Calculated properties

Nb2Cr3Co (R-3m), neutral Nb vacancy, 24-atom cell by HSE06 hybrid DFT -> mean density of states in a window of roughly ±0.4 eV centred on EF 0.781 states/eV per atom
HfTi2Ni2Si3 (Pm), Cu substituting for Ni (5-fold site), 1 in 8 by HSE06 hybrid DFT -> mean density of states in a window of roughly ±0.4 eV centred on EF 0.520 states/eV per atom
ZrUCsTe5 (#51) by r2SCAN meta-GGA -> mean density of states in a window of roughly ±0.4 eV centred on EF 0.515 states/eV per atom, electron spin polarization in an energy window around EF 53.92 %, largest local magnetic moment (spin contribution) 2.345 μB
AlB2-type chromium diboride, substitutional Lu impurity at the Cr site, 1 out of 8 by HSE06 hybrid DFT -> mean density of states in a window of roughly ±0.4 eV centred on EF 0.177 states/eV per atom, electron spin polarization in an energy window around EF 10.98 %, M_tot per cell 15.92 μB, largest local magnetic moment (spin contribution) 2.558 μB
Ti2Hf3Ge3 (#193) by vdW-DF2 -> mean density of states in a window of roughly ±0.4 eV centred on EF 0.659 states/eV per atom
Sn3Pd12Mo (#123), substitutional Pb impurity at the Sn site (site 1 of 2), 1 out of 6 by r2SCAN meta-GGA -> mean density of states in a window of roughly ±0.4 eV centred on EF 0.420 states/eV per atom, electron spin polarization in an energy window around EF 29.41 %, M_tot per cell 2.516 μB, largest local magnetic moment (spin contribution) 1.159 μB
U3As4 (#220), substitutional Pb impurity at the As site, 1 out of 16 by rVV10 -> mean density of states in a window of roughly ±0.4 eV centred on EF 1.752 states/eV per atom, electron spin polarization in an energy window around EF 73.79 %, M_tot per cell 23.5 μB, largest local magnetic moment (spin contribution) 1.784 μB
Au8Ga2Sb (P-1), neutral Au vacancy (8-fold site), 33-atom cell by HSE06 hybrid DFT -> mean density of states in a window of roughly ±0.4 eV centred on EF 0.252 states/eV per atom
Pt6Mg2B (#225), neutral Mg-site vacancy, 36-atom supercell by rev-vdW-DF2 -> mean density of states in a window of roughly ±0.4 eV centred on EF 0.574 states/eV per atom
HfZrPd2Cu2Al2 (P-4m2), neutral Hf vacancy, 32-atom cell by HSEsol -> mean density of states in a window of roughly ±0.4 eV centred on EF 0.366 states/eV per atom
Cu13Au2 (#2), substitutional Ag impurity at the Au site, 1 out of 4 by HSE06 hybrid DFT -> mean density of states in a window of roughly ±0.4 eV centred on EF 0.234 states/eV per atom
BaCa2Mg2In2 (R-3m) by HSE06 hybrid DFT -> mean density of states in a window of roughly ±0.4 eV centred on EF 0.390 states/eV per atom
Pt2ZrMg3 (#26), neutral Mg-site vacancy (next to 6 Mg, 4 Pt and 2 Zr), 24-atom supercell by GGA-PBEsol -> mean density of states in a window of roughly ±0.4 eV centred on EF 0.541 states/eV per atom
ErPdCu4 (F-43m), Pt substituting for Pd, 1 in 4 by HISS (remark: doubtful: the cells may be in different spin or electronic states, so their differences needn't come from the stated change) -> mean density of states in a window of roughly ±0.4 eV centred on EF 0.364 states/eV per atom, electron spin polarization in an energy window around EF 6.79 %, M_tot per cell 13.72 μB, largest local magnetic moment (spin contribution) 3.094 μB
PtMn5C2 (#71) by AM05 -> mean density of states in a window of roughly ±0.4 eV centred on EF 1.112 states/eV per atom, electron spin polarization in an energy window around EF 9.73 %, largest local magnetic moment (spin contribution) 2.162 μB
BaZn3Al4 (P4/mmm) by optB88-vdW -> mean density of states in a window of roughly ±0.4 eV centred on EF 0.344 states/eV per atom
AlLa3O (#221), neutral interstitial H, 40-atom supercell by DFT-LDA -> mean density of states in a window of roughly ±0.4 eV centred on EF 0.599 states/eV per atom
ruthenium dioxide (RuO2) (#205) by v2-sregTM -> mean density of states in a window of roughly ±0.4 eV centred on EF 0.527 states/eV per atom
TiIrGe (Pnma) by r2SCAN+D3(BJ) -> mean density of states in a window of roughly ±0.4 eV centred on EF 0.642 states/eV per atom
Cu6Pd6Ca (#12), neutral Cu on the Pd site (site 3 of 3), 26-atom supercell by BEEF-vdW -> mean density of states in a window of roughly ±0.4 eV centred on EF 0.336 states/eV per atom
In3Mg5Sr2 (#115), neutral In on the Mg site (site 1 of 4), 30-atom supercell by HSE06 hybrid DFT -> mean density of states in a window of roughly ±0.4 eV centred on EF 0.409 states/eV per atom
Cu3Pd3Pt (#148), neutral Pd-site vacancy, 28-atom supercell by r2SCAN meta-GGA -> mean density of states in a window of roughly ±0.4 eV centred on EF 0.852 states/eV per atom
Fe3B4 (#71), substitutional C impurity at the B site (9-fold site), 1 out of 20 by GGA-PBEsol -> mean density of states in a window of roughly ±0.4 eV centred on EF 0.642 states/eV per atom, electron spin polarization in an energy window around EF -31.69 %, M_tot per cell 15.88 μB, largest local magnetic moment (spin contribution) 1.244 μB
Pt6WV (#187), neutral interstitial H, 24-atom supercell by SG4 -> mean density of states in a window of roughly ±0.4 eV centred on EF 0.798 states/eV per atom
Al8Au15PtHf8 (#216) by HSE06 hybrid DFT (remark: doubtful) -> mean density of states in a window of roughly ±0.4 eV centred on EF 0.207 states/eV per atom
MgCuIn4 (I4/mcm), Cd substituting for Mg, 1 in 4 by optB88-vdW -> mean density of states in a window of roughly ±0.4 eV centred on EF 0.324 states/eV per atom
Sc3RhAl3Si2 (P-62m) by GGA-PBEsol -> mean density of states in a window of roughly ±0.4 eV centred on EF 0.361 states/eV per atom
MoNb3N4 (#187), substitutional C impurity at the N site (next to 6 Nb), 1 out of 16 by HISS -> mean density of states in a window of roughly ±0.4 eV centred on EF 0.188 states/eV per atom
Cu3Pt4 (#146), substitutional Au impurity at the Pt site (site 1 of 2), 1 out of 16 by HSE06 hybrid DFT -> mean density of states in a window of roughly ±0.4 eV centred on EF 0.490 states/eV per atom
Pt3MnSr2Si4 (#21), substitutional Pd impurity at the Pt site (4-fold site), 1 out of 9 by r2SCAN+rVV10 -> mean density of states in a window of roughly ±0.4 eV centred on EF 0.425 states/eV per atom, electron spin polarization in an energy window around EF 1.45 %, M_tot per cell 10.19 μB, largest local magnetic moment (spin contribution) 3.674 μB
D019 Mg3Y (P63/mmc) by AM05 -> mean density of states in a window of roughly ±0.4 eV centred on EF 0.777 states/eV per atom
TaRu2RhAl2 (P4mm), neutral Ta vacancy (8-fold site), 48-atom cell by r2SCAN meta-GGA -> mean density of states in a window of roughly ±0.4 eV centred on EF 0.634 states/eV per atom